A Zn atom (bonded to 4 O; 2.79 Å from the defect) at interstitial H (charge +1; as a hydroxyl; nearest metals In at 2.7 Å, Zn at 2.7 Å, Zn at 2.8 Å, In at 2.8 Å and In at 2.9 Å) in amorphous In-Ga-Zn oxide (In:Ga:Zn = 4:1:1) was studied in HSE06 on r²SCAN geometries (remark: such values missed their lab check; a learned potential made the glass), where its C_Q(⁶⁷Zn) equals 19.8 MHz. Within a mean-field microkinetic model on optB88-vdW//rev-vdW-DF2 (worse than guessing on published processes), thermal ALD of CoSi2 on Si-terminated CoSi2(111) from Co(EtCp)2, then SiH2I2 (doses: 10 Pa for 2 s then 100 Pa for 10 s, with 5 s purges) (remark: this model missed its lab check; growth from the precursor alone may be false; the model has no sink for the precursor's carbon, so any that stays limits growth; no growth of CoSi2, with solid C favoured; that may be false, as this functional puts deposition too far uphill; not yet steady) is found to have a net growth per cycle of cobalt at a deposition temperature of 300 °C of 0.067 atoms/nm². cyclo[CH(SiH)CHCHCHCH]* → cyclo[CH(Si)CHCHCHCH]* + H* on the Si-terminated (110) surface of Mo5Si3 was studied in optB88-vdW//rev-vdW-DF2 (remark: the same calculation in rev-vdW-DF2 missed its lab check), where its reaction barrier measured from the adsorbed reactant equals 0.73 eV. Within optB88-vdW on rev-vdW-DF2 geometries, an ordered monolayer of the carboxylic acid C11H5F17O2 (R-COOH → RCOO* + ½ H2, R = 1H,1H,2H,2H-perfluorodecyl) on clean (100) facet of ZrN (remark: not checked against measurements; a small difference, which magnifies errors) is found to have a reaction energy per additional molecule as coverage goes from 2.73 to 3.18 nm⁻² (negative if favourable) of -4.2 eV and a reaction energy per additional molecule as coverage goes from 3.18 to 3.82 nm⁻² (negative if favourable) of -4.3 eV. Within r²SCAN+rVV10, a Hf atom (in a molecule with no bond to the surface; bonded to 4 N) of intact adsorbed Hf(NEtMe)4 on TMS-functionalized α-cristobalite SiO2(101) with 2.4 O-TMS and 2.4 OH per nm² (areal coverage of 0.61 per square nanometer) (remark: one of several forms of this termination) is found to have a smallest bonded Hf–N distance of 2.03 Å, a longest Hf–N bond of 2.06 Å and a Δz above the uppermost heavy atom of the adsorbate-free surface of 2.3 Å. Within RPBE on r²SCAN geometries, Ge migration by the vacancy mechanism in TaN [P-6m2] (on N's site, paired with a vacancy of N) (remark: the same calculation in r2SCAN missed its lab check; may not be converged with the cell's size) is found to have an activation energy of diffusion at a fixed vacancy concentration of 3.69 eV. Within B2GP-PLYP-D3(BJ)//ωB97X-D3(BJ), the gas-phase dissociative electron attachment e⁻ + NbO(OH)(OiPr)2 → NbO(OH)(OiPr)⁻ + OiPr (remark: not checked against measurements) is found to have a thermodynamic threshold energy at 0 K of 3.98 eV. Within r²SCAN, an In atom (bonded to 5 O; 3.19 Å from the defect) at an O vacancy holding one H (charge +1; as H on metal; the missing O was bonded to 1 In and 2 Ga; nearest metals Ga at 1.7 Å, In at 2.2 Å, Ga at 2.4 Å, In at 3.2 Å and Ga at 3.6 Å) in amorphous ternary oxide containing indium and gallium in a mole ratio of 1 to 2 (remark: not checked against measurements; a learned potential made the glass; without the cell's charged background, about 0.2 eV higher per unit of positive charge; with the core hole its sign may differ) is found to have an initial-state chemical shift of the In 1s binding energy from its mean in the defect-free film of 0.60 eV and an In 1s BE shift (initial state only, same atom, defective minus pristine) of 0.07 eV. an AbC CaB-derived HfSSe/SnS2 bilayer with the upper HfSSe layer translated by 5/6 of the long diagonal, Se-Hf-S from the bottom (sites lettered from the bottom, anions upper-case, strained to a shared lattice, AbC AbC at 1/3) was studied in r²SCAN+rVV10 (remark: not checked against measurements), where its total energy relative to the AbC AbC-stacked bilayer equals 51.18 meV per unit cell, its interlayer distance between facing atomic planes equals 3.493 Å and its ΔV (top vacuum − bottom vacuum) equals 6.9 mV. A surface Hf atom (bonded to 6 O, and to S of the adsorbate; 1.3 Å below the adsorbate-free surface's top heavy atom) beside reacted MeSH (split into CH3S (on Hf) and H (on O)) on clean m-HfO2(-111) (areal coverage of 0.76 per square nanometer) was studied in PBEsol ΔSCF on r²SCAN+rVV10 geometries (remark: its lab check passed, but had no case like this; its calibration, in a metal, may not carry over; other products may be lower; less sure for a transition metal in a compound), where its BE(Hf 4f7/2) relative to E_vac of the surface prior to adsorption (single-line experimental calibration) equals 21.13 eV. Within harmonic transition-state theory on RPBE//rev-vdW-DF2, the conversion of Ru(acac)2(CO)2* to co-adsorbed Ru(acac)(CO)2* and acac* on Ru(10-15) covered beforehand with 5.9 Si per nm² (1.69 nm² cell, acac: acetylacetonate) (remark: DFT didn't follow the whole path; may be too fast, as any rise to the separated fragments isn't counted; the reactant is unbound in this method, so this means little) is found to have a log10 of the forward rate constant in s⁻¹ at 200 °C of 6.4, a log10 of the forward rate constant in s⁻¹ at 300 °C of 7.6 and a log10 of the forward rate constant in s⁻¹ at 400 °C of 8.4. Within HSE06 on r²SCAN geometries, a Zn atom (bonded to 4 O; 3.84 Å from the defect) at interstitial H (charge +1; as a hydroxyl; nearest metals Zn at 2.3 Å, Zn at 2.4 Å, Zn at 2.4 Å, Ga at 2.6 Å and Zn at 3.1 Å) in amorphous Ga-Zn oxide (Ga:Zn = 1:5) (remark: such values missed their lab check; a learned potential made the glass; includes a lasting rearrangement of the glass) is found to have a C_Q(⁶⁷Zn) of 18.1 MHz.